Simulation summary

formula & space group & system & functional & result & measured \\
\hline
Ag4Br3Cl & Pm-3m & - & PBE & lattice constant a 5.785 Å & - \\
AlMo3C2N2 & P-3m1, No. 164 & - & r2SCAN & lattice constant a 2.890 Å; lattice constant c 10.88 Å & - \\
Ge & - & - & PBE & lattice constant a 5.758 Å; density 5.054 g/cm³; mean distance to the nearest neighbour 2.493 Å; mean distance from Ge to its 4 nearest neighbours 2.493 Å & a = 5.658 Å (diamond, table headed low temperature), density 5.32 g/cm³ (α) \\
InGa3S4 & P3m1 & As substituting for S (site 2 of 4), 1 in 16 & PBE+D3(BJ) & lattice constant a 3.663 Å; lattice constant c 15.79 Å; mean distance from the doped site to its 3 nearest neighbours 2.630 Å; change in volume per atom 0.160 % & - \\